{"formula": "cubic AlNiCoNb", "sg": "F-43m", "xc": "revTPSS", "remark": "doubtful: the cell isn't fully relaxed", "elastic-constant Debye temperature T_D [K]": 370.8}
{"formula": "monoclinic Pb3Ru2La3", "sg": "C2/m", "xc": "PBEsol", "elastic-constant Debye temperature T_D [K]": 198.1}
{"formula": "orthorhombic Zr3Se", "sg": "Cmcm", "xc": "PBEsol", "elastic-constant Debye temperature T_D [K]": 332.7}
{"formula": "orthorhombic Ga2Rh2U", "sg": "Fmmm", "xc": "r2SCAN", "remark": "doubtful", "elastic-constant Debye temperature T_D [K]": 271.2}
{"formula": "trigonal Zn3MgSSe3", "sg": "P3m1", "xc": "PBEsol", "elastic-constant Debye temperature T_D [K]": 268.9}
{"formula": "monoclinic Ga4NP2As", "sg": "Pm", "xc": "PBEsol", "elastic-constant Debye temperature T_D [K]": 413.2}
{"formula": "orthorhombic Al4InSb5", "sg": "Imm2", "xc": "PET-OMat-S (machine-learned potential)", "elastic-constant Debye temperature T_D [K]": 251.7}
{"formula": "orthorhombic SnIn3Pt4", "sg": "Fmmm", "case": "constrained to the Pt4In3Ga lattice", "xc": "r2SCAN", "elastic-constant Debye temperature T_D [K]": 168.7}
{"formula": "SrCaS4", "sg": "C2/m", "xc": "r2SCAN", "elastic-constant Debye temperature T_D [K]": 251.1}
{"formula": "rhombohedral Ti2WZr2C5", "sg": "R-3m", "case": "R-3m-type order, 25% pairs of dissimilar atoms", "xc": "PET-MAD-S 1.6 (machine-learned potential)", "elastic-constant Debye temperature T_D [K]": 682.8}
{"formula": "triclinic GaSeS", "sg": "P1", "xc": "r2SCAN", "elastic-constant Debye temperature T_D [K]": 223.3}
{"formula": "rhombohedral SnCdCl6", "sg": "R-3", "xc": "PBEsol", "elastic-constant Debye temperature T_D [K]": 223.8}
{"formula": "orthorhombic GaIn3As3Sb", "sg": "Amm2", "case": "constrained to the In3GaP3Sb lattice", "xc": "HSE06", "elastic-constant Debye temperature T_D [K]": 255.1}
{"formula": "monoclinic HgSn2Pb3Te6", "sg": "C2/m", "xc": "PBEsol", "elastic-constant Debye temperature T_D [K]": 161.6}
{"formula": "orthorhombic YMg3Te4", "sg": "Cmmm", "xc": "PBEsol", "elastic-constant Debye temperature T_D [K]": 227.4}
{"formula": "Mg2AgF5", "sg": "Cmcm", "xc": "PBEsol", "elastic-constant Debye temperature T_D [K]": 364.1}